Relaxed structures from a DFT study of Ni(tmeda)Cl2 adsorbed on Ni/Si-terminated NiSi(111) precovered with 3.9 I per nm²

They can include metastable forms and reference structures, such as a clean host or a free molecule. Learned potentials proposed many of the starting structures, and made any amorphous part.

A slab (C6Cl2H16I6N2Ni57Si64, net moment 0.5 μB), relaxed in rev-vdW-DF2 with the first 68 atoms held:
153
Lattice="12.7812 0 0 -2.3901 12.0786 0 0 0 27.5" pbc="T T F"
Si 12.391 1.375 6
Si 5.402 4.395 6
Si 11.195 7.415 6
Si 4.207 10.434 6
Ni 7.761 0.351 6.214
Ni 0.773 3.371 6.214
Ni 6.566 6.391 6.214
Ni -0.422 9.41 6.214
Si 2.795 2.331 6.349
Si 8.588 5.351 6.349
Si 1.6 8.37 6.349
Si 7.393 11.39 6.349
Si 8.068 2.721 6.425
Si 1.08 5.741 6.425
Si 6.873 8.76 6.425
Si -0.115 11.78 6.425
Ni 10.09 1.681 6.56
Ni 3.102 4.701 6.56
Ni 8.895 7.721 6.56
Ni 1.907 10.74 6.56
Si 5.46 0.657 6.774
Si 11.253 3.677 6.774
Si 4.265 6.697 6.774
Si 10.058 9.716 6.774
Ni 4.741 2.824 7.511
Ni 10.534 5.844 7.511
Ni 3.546 8.863 7.511
Ni 9.339 11.883 7.511
Ni 1.213 1.257 7.78
Ni 7.007 4.277 7.78
Ni 0.018 7.296 7.78
Ni 5.811 10.316 7.78
Si 7.483 0.404 8.517
Si 0.494 3.424 8.517
Si 6.288 6.443 8.517
Si -0.701 9.463 8.517
Ni 8.646 2.4 8.731
Ni 1.658 5.42 8.731
Ni 7.451 8.439 8.731
Ni 0.463 11.459 8.731
Si 10.668 1.36 8.866
Si 3.16 1.75 8.942
Si 3.68 4.379 8.866
Si 8.953 4.77 8.942
Si 9.473 7.399 8.866
Si 1.965 7.789 8.942
Si 2.485 10.419 8.866
Si 7.758 10.809 8.942
Ni 5.182 0.71 9.077
Ni 10.975 3.73 9.077
Ni 3.987 6.749 9.077
Ni 9.78 9.769 9.077
Si 6.345 2.706 9.291
Si -0.643 5.725 9.291
Si 5.15 8.745 9.291
Si -1.838 11.765 9.291
Ni -0.167 1.853 10.028
Ni 5.627 4.873 10.028
Ni -1.362 7.892 10.028
Ni 4.432 10.912 10.028
Ni 9.087 0.286 10.296
Ni 2.099 3.305 10.296
Ni 7.892 6.325 10.296
Ni 0.903 9.345 10.296
Si 8.368 2.453 11.033
Si 1.38 5.472 11.033
Si 7.173 8.492 11.033
Si 0.185 11.512 11.033
Ni 3.726 1.432 11.233
Ni 2.55 7.479 11.211
Ni 8.34 10.503 11.225
Ni 9.514 4.477 11.295
Si 5.758 0.37 11.424
Si 11.034 0.787 11.426
Si 11.55 3.409 11.404
Si 4.036 3.812 11.431
Si 4.577 6.423 11.401
Si 9.837 6.838 11.392
Si 10.382 9.452 11.409
Ni 6.034 2.713 11.532
Si 2.848 9.847 11.453
Ni -2.13 11.779 11.533
Ni -0.91 5.776 11.613
Ni 4.867 8.782 11.579
Si 1.423 1.732 11.815
Si 7.2 4.747 11.848
Si 0.271 7.763 11.79
Si 6.06 10.767 11.764
Ni 0.702 3.934 12.62
Ni 6.509 6.951 12.612
Ni 7.653 0.906 12.701
Ni -0.526 9.975 12.735
Ni 9.928 2.318 12.792
Ni 2.959 5.385 12.828
Ni 8.78 8.403 12.798
Ni 1.78 11.396 12.854
Ni 11.562 0.443 13.614
Si 3.433 1.378 13.593
Ni 4.579 3.489 13.627
Ni 10.287 6.445 13.589
Si 2.257 7.44 13.575
Si 8.005 10.431 13.606
Si 9.198 4.366 13.668
Ni 3.361 9.499 13.667
Si 6.654 2.579 13.832
Si -1.539 11.625 13.878
Si 11.825 2.794 13.977
Si -0.686 5.227 14.02
Si 4.87 5.905 13.967
Ni -0.111 7.602 13.99
Si 5.305 8.428 13.964
Si 10.682 8.737 14.008
Ni 5.687 10.681 13.952
Si 3.699 11.772 14.047
Ni 1.082 1.744 14.054
Si 2.41 3.616 14.172
Ni 6.892 4.796 14.152
Si 8.161 6.727 14.219
Si 9.374 0.556 14.267
Si 1.176 9.617 14.292
I 5.832 1.071 16.306
Cl 8.03 7.46 16.302
I 10.349 10.073 16.324
I -0.081 6.411 16.354
I 1.624 2.761 16.546
Cl 6.687 4.703 16.495
I 9.684 1.235 16.699
H 3.635 5.342 16.659
H 5.128 9.614 16.761
I 1.388 10.026 16.803
H 3.358 7.062 17.044
H 6.891 9.806 16.991
Ni 6.216 6.688 17.371
C 3.472 6.059 17.474
C 5.931 9.686 17.506
H 2.543 5.787 18.009
H 4.794 3.909 18.112
H 5.754 10.574 18.141
N 5.951 8.459 18.341
H 3.857 8.646 18.338
N 4.629 6 18.4
H 8.012 8.674 18.772
C 4.733 4.624 18.939
C 4.647 8.358 19.048
C 7.065 8.57 19.315
C 4.439 6.943 19.532
H 3.84 4.397 19.55
H 5.637 4.537 19.556
H 7.118 7.673 19.944
H 4.608 9.076 19.888
H 3.428 6.822 19.965
H 6.919 9.461 19.954
H 5.17 6.678 20.31

A slab (C6Cl2H16I6N2Ni57Si64, net moment 1.1 μB), relaxed in rev-vdW-DF2 with the first 68 atoms held:
153
Lattice="12.7812 0 0 -2.3901 12.0786 0 0 0 27.5" pbc="T T F"
Si 12.391 1.375 6
Si 5.402 4.395 6
Si 11.195 7.415 6
Si 4.207 10.434 6
Ni 7.761 0.351 6.214
Ni 0.773 3.371 6.214
Ni 6.566 6.391 6.214
Ni -0.422 9.41 6.214
Si 2.795 2.331 6.349
Si 8.588 5.351 6.349
Si 1.6 8.37 6.349
Si 7.393 11.39 6.349
Si 8.068 2.721 6.425
Si 1.08 5.741 6.425
Si 6.873 8.76 6.425
Si -0.115 11.78 6.425
Ni 10.09 1.681 6.56
Ni 3.102 4.701 6.56
Ni 8.895 7.721 6.56
Ni 1.907 10.74 6.56
Si 5.46 0.657 6.774
Si 11.253 3.677 6.774
Si 4.265 6.697 6.774
Si 10.058 9.716 6.774
Ni 4.741 2.824 7.511
Ni 10.534 5.844 7.511
Ni 3.546 8.863 7.511
Ni 9.339 11.883 7.511
Ni 1.213 1.257 7.78
Ni 7.007 4.277 7.78
Ni 0.018 7.296 7.78
Ni 5.811 10.316 7.78
Si 7.483 0.404 8.517
Si 0.494 3.424 8.517
Si 6.288 6.443 8.517
Si -0.701 9.463 8.517
Ni 8.646 2.4 8.731
Ni 1.658 5.42 8.731
Ni 7.451 8.439 8.731
Ni 0.463 11.459 8.731
Si 10.668 1.36 8.866
Si 3.16 1.75 8.942
Si 3.68 4.379 8.866
Si 8.953 4.77 8.942
Si 9.473 7.399 8.866
Si 1.965 7.789 8.942
Si 2.485 10.419 8.866
Si 7.758 10.809 8.942
Ni 5.182 0.71 9.077
Ni 10.975 3.73 9.077
Ni 3.987 6.749 9.077
Ni 9.78 9.769 9.077
Si 6.345 2.706 9.291
Si -0.643 5.725 9.291
Si 5.15 8.745 9.291
Si -1.838 11.765 9.291
Ni -0.167 1.853 10.028
Ni 5.627 4.873 10.028
Ni -1.362 7.892 10.028
Ni 4.432 10.912 10.028
Ni 9.087 0.286 10.296
Ni 2.099 3.305 10.296
Ni 7.892 6.325 10.296
Ni 0.903 9.345 10.296
Si 8.368 2.453 11.033
Si 1.38 5.472 11.033
Si 7.173 8.492 11.033
Si 0.185 11.512 11.033
Ni 3.721 1.442 11.249
Ni 2.554 7.487 11.222
Ni 8.336 10.496 11.22
Ni 9.531 4.487 11.278
Si 5.771 0.392 11.398
Si 11.03 0.785 11.432
Si 11.564 3.416 11.403
Si 4.032 3.829 11.441
Si 4.575 6.433 11.406
Si 9.835 6.845 11.411
Si 10.358 9.436 11.43
Si 2.847 9.851 11.418
Ni -2.14 11.775 11.536
Ni 6.056 2.744 11.578
Ni -0.907 5.781 11.605
Ni 4.861 8.788 11.552
Si 1.407 1.733 11.82
Si 7.227 4.747 11.768
Si 0.27 7.768 11.8
Si 6.051 10.777 11.809
Ni 7.708 0.908 12.606
Ni 0.704 3.948 12.623
Ni 6.422 6.967 12.744
Ni -0.554 9.968 12.739
Ni 9.949 2.338 12.785
Ni 8.749 8.385 12.846
Ni 1.762 11.405 12.786
Ni 2.98 5.414 12.872
Ni 11.56 0.468 13.638
Si 3.416 1.36 13.614
Ni 4.538 3.44 13.635
Ni 10.288 6.434 13.6
Si 2.29 7.488 13.584
Ni 3.33 9.566 13.63
Si 8.056 10.476 13.584
Si 9.162 4.331 13.662
Si 5.271 8.517 13.931
Si -1.567 11.621 13.863
Si 6.48 2.362 13.952
Si 11.84 2.821 13.985
Ni 6.843 4.609 13.952
Si -0.645 5.276 14.028
Ni -0.093 7.652 14.005
Ni 5.677 10.807 14.03
Si 3.668 11.947 13.977
Ni 1.085 1.744 14.065
Si 4.862 5.751 14.111
Si 10.65 8.732 14.088
Si 2.387 3.641 14.179
Si 8.129 6.561 14.189
Si 9.37 0.651 14.268
Si 1.143 9.689 14.282
Cl 4.647 6.005 16.334
I 0.169 6.505 16.338
Cl 7.908 6.931 16.306
I 5.699 9.75 16.407
I 10.218 9.72 16.463
I 1.607 2.834 16.551
I 9.445 1.394 16.716
H 4.77 2.973 16.688
I 1.331 10.48 16.677
H 6.411 2.299 16.928
C 5.496 2.631 17.436
Ni 6.636 5.367 17.388
H 9.787 5.668 17.765
H 5.061 1.779 17.994
H 9.311 3.979 18.036
N 5.822 3.746 18.354
H 3.82 4.419 18.353
C 9.387 4.966 18.507
H 7.62 2.74 18.735
H 8.643 7.457 18.806
N 8.056 5.428 18.962
C 4.592 4.138 19.079
C 6.869 3.304 19.308
H 10.087 4.911 19.363
C 8.19 6.782 19.542
H 4.222 3.29 19.686
H 4.784 4.998 19.733
H 7.199 7.167 19.818
C 7.505 4.503 19.98
H 6.441 2.614 20.061
H 8.836 6.756 20.44
H 6.756 5.056 20.566
H 8.297 4.18 20.682

A slab (C6Cl2H16I6N2Ni57Si64, net moment 1.1 μB), relaxed in rev-vdW-DF2 with the first 68 atoms held:
153
Lattice="12.7812 0 0 -2.3901 12.0786 0 0 0 27.5" pbc="T T F"
Si 12.391 1.375 6
Si 5.402 4.395 6
Si 11.195 7.415 6
Si 4.207 10.434 6
Ni 7.761 0.351 6.214
Ni 0.773 3.371 6.214
Ni 6.566 6.391 6.214
Ni -0.422 9.41 6.214
Si 2.795 2.331 6.349
Si 8.588 5.351 6.349
Si 1.6 8.37 6.349
Si 7.393 11.39 6.349
Si 8.068 2.721 6.425
Si 1.08 5.741 6.425
Si 6.873 8.76 6.425
Si -0.115 11.78 6.425
Ni 10.09 1.681 6.56
Ni 3.102 4.701 6.56
Ni 8.895 7.721 6.56
Ni 1.907 10.74 6.56
Si 5.46 0.657 6.774
Si 11.253 3.677 6.774
Si 4.265 6.697 6.774
Si 10.058 9.716 6.774
Ni 4.741 2.824 7.511
Ni 10.534 5.844 7.511
Ni 3.546 8.863 7.511
Ni 9.339 11.883 7.511
Ni 1.213 1.257 7.78
Ni 7.007 4.277 7.78
Ni 0.018 7.296 7.78
Ni 5.811 10.316 7.78
Si 7.483 0.404 8.517
Si 0.494 3.424 8.517
Si 6.288 6.443 8.517
Si -0.701 9.463 8.517
Ni 8.646 2.4 8.731
Ni 1.658 5.42 8.731
Ni 7.451 8.439 8.731
Ni 0.463 11.459 8.731
Si 10.668 1.36 8.866
Si 3.16 1.75 8.942
Si 3.68 4.379 8.866
Si 8.953 4.77 8.942
Si 9.473 7.399 8.866
Si 1.965 7.789 8.942
Si 2.485 10.419 8.866
Si 7.758 10.809 8.942
Ni 5.182 0.71 9.077
Ni 10.975 3.73 9.077
Ni 3.987 6.749 9.077
Ni 9.78 9.769 9.077
Si 6.345 2.706 9.291
Si -0.643 5.725 9.291
Si 5.15 8.745 9.291
Si -1.838 11.765 9.291
Ni -0.167 1.853 10.028
Ni 5.627 4.873 10.028
Ni -1.362 7.892 10.028
Ni 4.432 10.912 10.028
Ni 9.087 0.286 10.296
Ni 2.099 3.305 10.296
Ni 7.892 6.325 10.296
Ni 0.903 9.345 10.296
Si 8.368 2.453 11.033
Si 1.38 5.472 11.033
Si 7.173 8.492 11.033
Si 0.185 11.512 11.033
Ni 3.721 1.442 11.249
Ni 2.554 7.487 11.223
Ni 8.336 10.496 11.22
Ni 9.532 4.487 11.278
Si 5.771 0.392 11.398
Si 11.03 0.785 11.432
Si 11.564 3.416 11.403
Si 4.032 3.829 11.441
Si 4.575 6.433 11.406
Si 9.836 6.845 11.411
Si 10.358 9.436 11.43
Si 2.846 9.851 11.418
Ni -2.14 11.775 11.536
Ni 6.056 2.744 11.578
Ni -0.907 5.781 11.605
Ni 4.861 8.788 11.552
Si 1.407 1.733 11.82
Si 7.227 4.747 11.768
Si 0.27 7.768 11.8
Si 6.051 10.777 11.809
Ni 7.709 0.908 12.605
Ni 0.703 3.948 12.623
Ni 6.422 6.966 12.742
Ni -0.555 9.968 12.739
Ni 9.949 2.338 12.785
Ni 8.749 8.385 12.846
Ni 1.762 11.405 12.786
Ni 2.981 5.415 12.872
Ni 11.56 0.468 13.637
Si 3.417 1.36 13.614
Ni 4.538 3.441 13.635
Ni 10.288 6.433 13.6
Si 2.29 7.488 13.584
Ni 3.33 9.566 13.629
Si 8.056 10.475 13.584
Si 9.162 4.331 13.663
Si 5.27 8.516 13.93
Si -1.567 11.622 13.863
Si 6.479 2.362 13.951
Si 11.84 2.821 13.985
Ni 6.843 4.609 13.952
Si -0.645 5.276 14.028
Ni -0.093 7.652 14.005
Ni 5.677 10.806 14.03
Si 3.668 11.947 13.977
Ni 1.085 1.745 14.065
Si 4.862 5.753 14.112
Si 10.65 8.732 14.088
Si 2.387 3.642 14.179
Si 8.129 6.561 14.188
Si 9.37 0.65 14.268
Si 1.143 9.689 14.282
Cl 4.649 6.004 16.335
I 0.17 6.504 16.337
Cl 7.907 6.936 16.305
I 5.695 9.749 16.406
I 10.219 9.72 16.463
I 1.611 2.836 16.552
I 9.446 1.391 16.716
H 4.774 2.977 16.693
I 1.329 10.482 16.676
H 6.416 2.303 16.929
C 5.503 2.635 17.439
Ni 6.643 5.371 17.388
H 9.795 5.667 17.752
H 5.07 1.783 17.998
H 9.318 3.979 18.028
N 5.831 3.75 18.355
H 3.829 4.422 18.359
C 9.397 4.968 18.497
H 7.63 2.744 18.733
H 8.658 7.46 18.798
N 8.067 5.432 18.956
C 4.602 4.143 19.083
C 6.88 3.308 19.307
H 10.1 4.914 19.351
C 8.206 6.785 19.535
H 4.235 3.296 19.692
H 4.796 5.004 19.735
H 7.216 7.173 19.813
C 7.518 4.509 19.977
H 6.454 2.62 20.063
H 8.854 6.759 20.432
H 6.771 5.063 20.563
H 8.312 4.186 20.678

A slab (C6Cl2H16I6N2Ni57Si64, net moment 1.4 μB), relaxed in rev-vdW-DF2 with the first 68 atoms held:
153
Lattice="12.7812 0 0 -2.3901 12.0786 0 0 0 27.5" pbc="T T F"
Si 12.391 1.375 6
Si 5.402 4.395 6
Si 11.195 7.415 6
Si 4.207 10.434 6
Ni 7.761 0.351 6.214
Ni 0.773 3.371 6.214
Ni 6.566 6.391 6.214
Ni -0.422 9.41 6.214
Si 2.795 2.331 6.349
Si 8.588 5.351 6.349
Si 1.6 8.37 6.349
Si 7.393 11.39 6.349
Si 8.068 2.721 6.425
Si 1.08 5.741 6.425
Si 6.873 8.76 6.425
Si -0.115 11.78 6.425
Ni 10.09 1.681 6.56
Ni 3.102 4.701 6.56
Ni 8.895 7.721 6.56
Ni 1.907 10.74 6.56
Si 5.46 0.657 6.774
Si 11.253 3.677 6.774
Si 4.265 6.697 6.774
Si 10.058 9.716 6.774
Ni 4.741 2.824 7.511
Ni 10.534 5.844 7.511
Ni 3.546 8.863 7.511
Ni 9.339 11.883 7.511
Ni 1.213 1.257 7.78
Ni 7.007 4.277 7.78
Ni 0.018 7.296 7.78
Ni 5.811 10.316 7.78
Si 7.483 0.404 8.517
Si 0.494 3.424 8.517
Si 6.288 6.443 8.517
Si -0.701 9.463 8.517
Ni 8.646 2.4 8.731
Ni 1.658 5.42 8.731
Ni 7.451 8.439 8.731
Ni 0.463 11.459 8.731
Si 10.668 1.36 8.866
Si 3.16 1.75 8.942
Si 3.68 4.379 8.866
Si 8.953 4.77 8.942
Si 9.473 7.399 8.866
Si 1.965 7.789 8.942
Si 2.485 10.419 8.866
Si 7.758 10.809 8.942
Ni 5.182 0.71 9.077
Ni 10.975 3.73 9.077
Ni 3.987 6.749 9.077
Ni 9.78 9.769 9.077
Si 6.345 2.706 9.291
Si -0.643 5.725 9.291
Si 5.15 8.745 9.291
Si -1.838 11.765 9.291
Ni -0.167 1.853 10.028
Ni 5.627 4.873 10.028
Ni -1.362 7.892 10.028
Ni 4.432 10.912 10.028
Ni 9.087 0.286 10.296
Ni 2.099 3.305 10.296
Ni 7.892 6.325 10.296
Ni 0.903 9.345 10.296
Si 8.368 2.453 11.033
Si 1.38 5.472 11.033
Si 7.173 8.492 11.033
Si 0.185 11.512 11.033
Ni 9.535 4.463 11.202
Ni 2.537 7.482 11.244
Ni 3.732 1.459 11.27
Ni 8.318 10.505 11.265
Si 5.767 0.394 11.411
Si 11.023 0.807 11.407
Si 11.56 3.412 11.405
Si 4.042 3.823 11.403
Si 4.578 6.428 11.418
Si 10.353 9.429 11.412
Si 2.844 9.851 11.439
Ni -0.935 5.753 11.54
Si 9.839 6.823 11.458
Ni 4.848 8.761 11.541
Ni -2.14 11.783 11.546
Ni 6.077 2.761 11.604
Si 1.43 1.712 11.845
Si 7.258 4.747 11.802
Si 0.245 7.749 11.772
Si 6.001 10.799 11.822
Ni 7.685 0.93 12.633
Ni -0.474 9.953 12.566
Ni 0.647 3.924 12.723
Ni 6.453 6.958 12.745
Ni 9.956 2.379 12.832
Ni 2.97 5.375 12.817
Ni 8.755 8.379 12.812
Ni 1.76 11.406 12.808
Ni 11.517 0.398 13.585
Si 3.414 1.357 13.638
Ni 4.496 3.441 13.604
Si 9.275 4.461 13.565
Si 2.208 7.426 13.627
Ni 3.372 9.523 13.644
Si 7.996 10.404 13.631
Ni 10.381 6.53 13.667
Si -0.353 5.598 13.858
Si 5.437 8.615 13.877
Si -1.737 11.376 13.888
Si 6.335 2.266 14.031
Si 11.858 2.694 14.025
Ni 6.901 4.635 14.011
Si 4.877 5.733 14.042
Ni -0.118 7.795 13.966
Si 10.671 8.897 14.016
Si 3.652 11.884 14.003
Ni 1.101 1.603 14.113
Ni 5.674 10.813 14.069
Si 9.381 0.622 14.176
Si 2.344 3.632 14.225
Si 1.178 9.683 14.233
Si 8.178 6.649 14.296
Cl 2.185 4.318 16.274
Cl 1.193 1.244 16.417
I 6.983 3.51 16.369
I 4.533 6.971 16.376
I 11.166 3.535 16.459
I 6.336 11.988 16.576
I 8.441 7.351 16.725
I 0.809 9.969 16.719
H 0.785 6.328 17.622
Ni 0.741 3.089 17.7
H -0.86 5.866 18.129
H 11.762 0.652 18.316
C 0.173 6.005 18.474
H 2.671 5.439 18.716
H 1.292 0.157 18.819
N 0.704 4.733 19.018
H 10.953 2.005 19.135
C 11.745 1.253 19.234
H 0.196 6.793 19.25
N 0.276 1.913 19.411
C 2.076 4.983 19.517
C 1.299 0.871 19.651
H 2.295 1.332 19.704
H 11.574 4.229 19.695
H 2.564 4.046 19.81
H 11.525 0.6 20.101
C -0.183 4.246 20.098
H 2.055 5.673 20.383
H 1.091 0.333 20.595
C 0.235 2.859 20.554
H 1.238 2.898 21.003
H -0.171 4.946 20.959
H -0.453 2.492 21.339

A slab (C6Cl2H16I6N2Ni57Si64), relaxed in rev-vdW-DF2 with the first 68 atoms held:
153
Lattice="12.7812 0 0 -2.3901 12.0786 0 0 0 27.5" pbc="T T F"
Si 12.391 1.375 6
Si 5.402 4.395 6
Si 11.195 7.415 6
Si 4.207 10.434 6
Ni 7.761 0.351 6.214
Ni 0.773 3.371 6.214
Ni 6.566 6.391 6.214
Ni -0.422 9.41 6.214
Si 2.795 2.331 6.349
Si 8.588 5.351 6.349
Si 1.6 8.37 6.349
Si 7.393 11.39 6.349
Si 8.068 2.721 6.425
Si 1.08 5.741 6.425
Si 6.873 8.76 6.425
Si -0.115 11.78 6.425
Ni 10.09 1.681 6.56
Ni 3.102 4.701 6.56
Ni 8.895 7.721 6.56
Ni 1.907 10.74 6.56
Si 5.46 0.657 6.774
Si 11.253 3.677 6.774
Si 4.265 6.697 6.774
Si 10.058 9.716 6.774
Ni 4.741 2.824 7.511
Ni 10.534 5.844 7.511
Ni 3.546 8.863 7.511
Ni 9.339 11.883 7.511
Ni 1.213 1.257 7.78
Ni 7.007 4.277 7.78
Ni 0.018 7.296 7.78
Ni 5.811 10.316 7.78
Si 7.483 0.404 8.517
Si 0.494 3.424 8.517
Si 6.288 6.443 8.517
Si -0.701 9.463 8.517
Ni 8.646 2.4 8.731
Ni 1.658 5.42 8.731
Ni 7.451 8.439 8.731
Ni 0.463 11.459 8.731
Si 10.668 1.36 8.866
Si 3.16 1.75 8.942
Si 3.68 4.379 8.866
Si 8.953 4.77 8.942
Si 9.473 7.399 8.866
Si 1.965 7.789 8.942
Si 2.485 10.419 8.866
Si 7.758 10.809 8.942
Ni 5.182 0.71 9.077
Ni 10.975 3.73 9.077
Ni 3.987 6.749 9.077
Ni 9.78 9.769 9.077
Si 6.345 2.706 9.291
Si -0.643 5.725 9.291
Si 5.15 8.745 9.291
Si -1.838 11.765 9.291
Ni -0.167 1.853 10.028
Ni 5.627 4.873 10.028
Ni -1.362 7.892 10.028
Ni 4.432 10.912 10.028
Ni 9.087 0.286 10.296
Ni 2.099 3.305 10.296
Ni 7.892 6.325 10.296
Ni 0.903 9.345 10.296
Si 8.368 2.453 11.033
Si 1.38 5.472 11.033
Si 7.173 8.492 11.033
Si 0.185 11.512 11.033
Ni 3.732 1.442 11.246
Ni 9.511 4.453 11.237
Ni 8.338 10.499 11.207
Ni 2.541 7.494 11.283
Si 5.759 0.377 11.427
Si 11.549 3.399 11.411
Si 4.043 3.804 11.435
Si 4.565 6.423 11.41
Si 10.355 9.432 11.415
Si 2.85 9.853 11.401
Si 11.03 0.788 11.462
Ni 6.045 2.712 11.543
Si 9.828 6.832 11.47
Ni -0.939 5.759 11.582
Ni 4.886 8.799 11.615
Ni -2.129 11.797 11.572
Si 1.444 1.711 11.769
Si 7.206 4.754 11.82
Si 0.238 7.754 11.769
Si 6.058 10.787 11.787
Ni 0.709 3.907 12.579
Ni 6.485 6.963 12.616
Ni -0.494 9.951 12.576
Ni 7.635 0.914 12.735
Ni 9.947 2.359 12.813
Ni 2.945 5.338 12.805
Ni 8.75 8.433 12.847
Ni 1.766 11.383 12.826
Si 3.38 1.342 13.636
Ni 4.551 3.451 13.64
Si 9.228 4.416 13.613
Ni 3.278 9.44 13.595
Si 8.068 10.508 13.575
Ni 11.529 0.493 13.682
Ni 10.332 6.515 13.697
Si 2.154 7.347 13.664
Ni 1.051 1.627 13.948
Si 6.628 2.562 13.891
Si 11.879 2.854 14.012
Si -0.526 5.367 13.962
Si 4.843 5.812 13.991
Ni -0.165 7.647 13.955
Si 5.109 8.259 14.03
Si 10.692 8.901 14.017
Ni 5.686 10.659 13.985
Si -1.71 11.433 13.957
Si 3.669 11.734 14.03
Ni 6.876 4.762 14.061
Si 2.341 3.576 14.22
Si 8.158 6.681 14.19
Si 1.113 9.606 14.207
Si 9.332 0.614 14.29
I 5.656 0.874 16.322
I 5.836 9.475 16.299
I 7.444 5.896 16.513
I 9.539 1.267 16.717
I 1.97 3.995 16.674
I 0.752 9.94 16.671
H 9.919 8.365 16.998
H 10.428 5.201 17.156
H -1.259 7.123 17.554
H 8.522 9.282 17.623
H 10.156 10.043 17.587
C 9.596 9.103 17.744
H 11.764 4.445 18.085
C 10.736 4.842 18.148
H 10.043 4.062 18.478
C -1.146 7.027 18.644
H -0.099 6.732 18.837
H -0.892 9.157 18.968
N 10.697 5.969 19.116
N 9.834 8.593 19.121
Ni 8.909 6.843 19.335
C -1.5 8.315 19.338
Cl 6.987 7.825 19.5
Cl 7.973 4.935 19.762
H 8.379 9.917 19.903
H 10.075 10.529 19.952
C 9.423 9.648 20.085
H -0.641 5.034 20.372
C 11.122 5.456 20.446
H -1.337 8.235 20.422
H 10.413 4.684 20.762
H 9.518 9.264 21.108
H 11.115 6.263 21.188
